DFT results

CdAs2 in I4_122, no. 98; r2SCAN+rVV10; shear modulus: 22 GPa; Young's modulus of elasticity: 57 GPa